formula  space group  case  functional  remark  surface energy σ [J m-2]
Ba5RhAu2  Pbam  (010) face, thickness t = 13.4 Å  DFT (PBEsol)  doubtful: the cells may differ in a second way, such as a distortion that only some of them made, so their differences needn't come from the stated change  0.28
HfZr2C3  P-3m1  (10-10) face, thickness t = 5.7 Å  hybrid DFT (HSE06)  doubtful: it includes the strain energy of another functional's geometry  3.99
Ca3Pd2As4  C2/m  (110) surface, 8.1 Å film  MACE-MPA-0 (machine-learned potential)  -  0.69
Sc3As2S  Immm  (010) face, thickness t = 10.7 Å  MS-PBEl  doubtful: it includes the strain energy of another functional's geometry  0.56
Au6In2Sn  C2/m  (010) face, thickness t = 8.0 Å  DFT (r2SCAN)  -  0.35
MgZr3Rh4  R-3m  (11-20) face, thickness t = 4.6 Å  hybrid DFT (HSE06)  doubtful: it includes the strain energy of another functional's geometry  1.57
orthorhombic SrCuO2  -  (100) face, thickness t = 8.9 Å  MACE-MPA-0 (machine-learned potential)  -  0.87
ZnWO4  P2_1/c  (010) face, thickness t = 9.3 Å  hybrid DFT (HSE06)  -  -0.12
Au2Sn3  R-3c  (11-20) face, thickness t = 10.9 Å  DFT (PBEsol)  -  0.77
BaSr3Pd  Cmc21  (110) surface, 14.8 Å film  DFT (PBEsol)  doubtful: the cells may differ in a second way, such as a distortion that only some of them made, so their differences needn't come from the stated change  0.52
CrMoCN  P3m1  (11-20) surface, 7.0 Å film  PET-OMat-S (machine-learned potential)  -  2.12
Ba2Pd6GaAl  R-3  (11-20) face, thickness t = 6.6 Å  HISS  doubtful: it includes the strain energy of another functional's geometry  0.98
BaAl2Si2  I4/mmm  (101) face, thickness t = 8.0 Å  SOGGA  -  0.86
ScAlTa2O8  Cmmm  (010) face, thickness t = 10.1 Å  hybrid DFT (HSE06)  -  0.50
BaAg5Zn2  Immm  (010) face, thickness t = 11.4 Å  WC  doubtful: it includes the strain energy of another functional's geometry  1.02
CaAgCuSi2  I-4m2  (100) face, thickness t = 4.1 Å  hybrid DFT (HSE06)  doubtful: it includes the strain energy of another functional's geometry  1.07
Heusler TiPd2Al  Fm-3m  (110) face, thickness t = 6.6 Å  hybrid DFT (HSE06)  doubtful: it includes the strain energy of another functional's geometry  1.54
SrPb2F6  Immm  (100) face, thickness t = 8.3 Å  DFT (r2SCAN)  -  0.38
Hf2C  Fd-3m  (001) surface, 13.8 Å film  r2SCAN+SOC  doubtful: it includes the strain energy of another functional's geometry  2.04
HfPtGe  P-62m  (10-10) face, thickness t = 11.6 Å  PET-OMat-S (machine-learned potential)  -  1.85
FeCo5Ni12  Cmmm  (010) face, thickness t = 10.5 Å  PET-OMat-S (machine-learned potential)  -  2.32
CsIO3  Pmn2_1  (100) face, thickness t = 13.1 Å  r2SCAN+rVV10  doubtful: it includes the strain energy of another functional's geometry  0.35
ordered SrS0.8Se0.2  C2/m  (100) face, thickness t = 12.3 Å  r2SCAN+D3(BJ)-ATM  -  1.34
Mg4PdAu2  R-3m  (0001) face, thickness t = 21.9 Å  DFT-LDA  doubtful: it includes the strain energy of another functional's geometry  0.93
HfTiGe  I4/mmm  (001) face, thickness t = 7.4 Å  WC  doubtful: it includes the strain energy of another functional's geometry  2.03
HfNi2B2  I4/mmm  (100) face, thickness t = 10.2 Å  HSEsol  doubtful: it includes the strain energy of another functional's geometry  3.49
Ta2Al3  Fdd2  (100) face, thickness t = 4.6 Å  DFT (r2SCAN)  -  1.82
Ti2VSi3  Amm2  (010) face, thickness t = 7.5 Å  DFT (r2SCAN)  doubtful: it includes the strain energy of another functional's geometry  2.17
LiLaGe2  Pnma  (001) face, thickness t = 21.5 Å  DFT (PBEsol)  -  1.09
Nb5Pd4Au  P4/mmm  (110) face, thickness t = 7.9 Å  PET-MAD-S 1.6 (machine-learned potential)  -  2.42
V4MoIr5  P4/mmm  (110) surface, 5.8 Å film  PET-MAD-S 1.6 (machine-learned potential)  -  3.24
CaScSb  I4/mmm  (100) face, thickness t = 8.9 Å  SevenNet-0 (machine-learned potential)  -  0.66